Computed values

[DFT-LDA] Ba₃SrMn₂O₆ [C2, #5], on the lattice of Ba3SrCu2O6: density of states within about 0.4 eV of the Fermi energy = 0.184 states/eV per atom, spin polarisation of the electronic states near the Fermi level = -32.90 %, largest local magnetic moment (spin contribution) = 3.228 μB
[WC] Sr₃LaSe₄ [Cmmm, #65]: calculated energy gap = 0.0 eV
[WC] Heusler AuAgZn₂: density of states within about 0.2 eV of the Fermi energy = 0.240 states/eV per atom, Fermi-surface average of v_F = 14.21 10⁵ m/s
[LMBJ] La₂BiSbO₆ [R3, #146], on the lattice of Y2BiSbO6: calculated smallest valence-to-conduction band gap at the same k-point = 3.773 eV
[DFT (r2SCAN)] GaInAl₂N₄ [C2/m, #12], +1.5% uniaxial strain along [001], other dimensions held: ΔE vs. the undeformed cell = 2.635 meV/atom, applied uniaxial stress (σ > 0 for tension) = 5.891 GPa
[MACE-MPA-0 (machine-learned potential)] Sm₃InO [Pm3̄m, #221]: heat of formation = -1.5 eV atom⁻¹
[PBEsol+D3(BJ)] Hf₂NbMo₃ [R3̄m, #166], +2% biaxial strain in the (0001) plane, other dimensions held: density of states within about 0.2 eV of the Fermi energy = 0.596 states/eV per atom, ΔE vs. the undeformed cell = 19.90 meV/atom, mean in-plane stress (negative in compression) = 8.769 GPa
[DFT (PBEsol)] Ag₃Ga₂FeSeS₅ [P1, #1]: heat of formation = -0.4 eV atom⁻¹
[DFT (r2SCAN)] CsRbV₂N₄ [F4̄3m, #216], -2.4% biaxial strain in the (001) plane: ΔE vs. the undeformed cell = 8.898 meV/atom, mean in-plane stress (negative in compression) = -3.245 GPa
[rVV10] V₂Se₃ [C2/m, #12], +1.6% uniaxial strain along [010]: ΔE vs. the undeformed cell = 2.407 meV/atom, applied uniaxial stress (σ > 0 for tension) = 2.357 GPa
[HISS] Ta₄Sb₂AsP [P3̄m1, #164] (remark: doubtful: it relaxed to a cell whose proportions differ from the given one's by over 8%): calculated energy gap = 0.0 eV
[rev-vdW-DF2] ZrSnSe₄ [Imm2, #44]: density of states within about 0.2 eV of the Fermi energy = 0.111 states/eV per atom